When LaLi4Sb3O8 (I4mm) is calculated with PBEsol (remark: doubtful: the cell and its end members may not have kept one structure), the ΔH_mix relative to LiLaO2 (P4/nmm) and LiSbO2 (P4/nmm) is 14.06 meV per atom.